Computed values

V-Ir-Ga compound VIrGa (P-62m) by DFT-PBEsol => DOS near EF (about ±0.2 eV) 0.523 states/eV per atom, Voigt–Reuss–Hill shear modulus 100.6 GPa, isotropic Young's modulus in the Voigt–Reuss–Hill (VRH) scheme 264.1 GPa, C11 405.2 GPa, C12 214.2 GPa, C13 118.7 GPa
tungsten disulfide (R-3m) by LDA (VWN) => DOS near EF (about ±0.2 eV) 0.377 states/eV per atom, mean Fermi speed 4.486 10⁵ m/s